DFT results

GeSi2C3 (space group P3m1) was studied in PBE, where its computed direct gap E_g,dir equals 3.261 eV.
Within r²SCAN, SnSi3Ge4 (space group Pmm2) (-3% biaxial strain in the (001) plane) is found to have a computed direct gap E_g,dir of 0.551 eV.
GaAl6SbAs6 (space group Cm) was studied in AM05, where its computed direct gap E_g,dir equals 1.238 eV.
Within HSE06@PBE, GaAlAsSb (space group R3m) (-0.8% biaxial strain in the (0001) plane) is found to have a computed direct gap E_g,dir of 0.904 eV.